Calculated properties

rutile (titania), defect pair of interstitial H and a Ti vacancy, charge -3, atom: Ti with 6 O at 1.81 to 2.11 Å, 2.8 Å from the defect by HSE06 ΔSCF on r2SCAN geometries (remark: such values missed their lab check, which had only other elements) => binding-energy shift of the Ti 2p photoemission peak from its position in the defect-free material -0.53 eV
TiN(001)/a-HfO₂/TiN(001) MIM structure with 5.2 added oxygen atoms per nm², Ti atom (bonded to 5 O at 1.86 to 2.17 Å and 1 N at 2.24 Å; 4.7 Å from the defect's centre; 2.2 Å into the amorphous HfO2 from the electrode's outer plane) at F on N's site (in the electrode's outer plane) in a stack by PBEsol ΔSCF on r2SCAN geometries (remark: atoms' shifts narrowly missed their lab check; one small model of the interface; the stack has a lower, rebuilt form; includes a wider rearrangement of the stack; atoms move off their sites; a final state screened by an electron from the metal, up to 1 eV under the poorly screened one) => Ti 2p BE shift vs. the same atom without the defect 0.46 eV, Ti 2p ΔBE, initial-state part (with defect minus without, same atom) 0.74 eV, final-state component of the Ti 2p CLS vs. the same atom in the defect-free cell -0.28 eV
amorphous ZrO2 between TiN(001) electrodes with 5.2 more O per nm², Ti atom (bonded to 3 O at 1.92 to 2.08 Å and 4 N at 2.24 to 2.37 Å; bonded to the added O; 0.6 Å outside the electrode's outer plane) at interstitial O (1.7 Å into the amorphous ZrO2 from the electrode's outer plane) in a stack by PBEsol ΔSCF on r2SCAN geometries (remark: atoms' shifts narrowly missed their lab check; one small model of the interface; includes a wider rearrangement of the stack; atoms move off their sites) => Ti 2p BE shift vs. the same atom without the defect 0.25 eV, Ti 2p ΔBE, initial-state part (with defect minus without, same atom) 0.30 eV, final-state component of the Ti 2p CLS vs. the same atom in the defect-free cell -0.05 eV
orthorhombic Hf0.5Zr0.5O2 between TiN(111) electrodes, Ti atom (bonded to 5 N at 2.07 to 2.14 Å; 2.2 Å from the defect's centre; 2.3 Å into the electrode from the electrode's outer plane that the polarization points away from) at an N vacancy (3.5 Å into the electrode from the electrode's outer plane that the polarization points towards) in a stack by r2SCAN ΔSCF (remark: atoms' shifts narrowly missed their lab check; one small model of the interface; the stack's own moments are left out) => Ti 2p BE shift vs. the same atom without the defect -0.29 eV
monoclinic HfO2(001) between Ti3AlC(001) electrodes, Ti atom (bonded to 1 O at 2.32 Å, 3 Al at 2.73 to 3.07 Å and 4 Ti at 2.89 to 3.00 Å; 2.3 Å from the defect's centre; 0.3 Å outside the electrode's outer plane) at a C vacancy (2.0 Å into the electrode from the electrode's outer plane) in a stack by r2SCAN ΔSCF (remark: atoms' shifts narrowly missed their lab check; one small model of the interface; the stack's own moments are left out) => Ti 2p BE shift vs. the same atom without the defect -0.08 eV
a-HfO₂ and a-SiO₂ between two TiN(001) electrodes (+1.7 O/nm²), Ti atom (bonded to 1 O at 1.70 Å and 5 N at 2.13 to 2.47 Å; bonded to the added O; 0.3 Å outside the electrode's outer plane against the amorphous SiO2) at interstitial O (2.0 Å into the amorphous SiO2 from the electrode's outer plane) in a stack by r2SCAN ΔSCF (remark: atoms' shifts narrowly missed their lab check; one small model of the interface) => Ti 2p BE shift vs. the same atom without the defect 0.60 eV